First-principles data

- Pt3PdNi4 in P4mm: DFT-LDA lowest optical phonon at the zone centre (negative if imaginary) 60.99 cm⁻¹
- Pt3AgGa2 in P4/mmm: DFT (PBEsol) elastic constant C33 237.4 GPa, elastic constant C44 36.17 GPa, Poisson's ratio (Hill average) 0.393, longitudinal speed of sound in a polycrystal 4.024 km/s, transverse speed of sound in a polycrystal 1.688 km/s, elastic Debye temperature 230.8 K
- FeCu3C6N6 in P-31m, ε_biax = -1.5% in the (11-20) plane: HSE06 hybrid DFT net magnetic moment 0.06 μB/atom
- Zr2TiBi in Cmcm, uniaxial [001] strain of -2.25%: WC density of states within about 0.2 eV of the Fermi level 1.099 states/eV per atom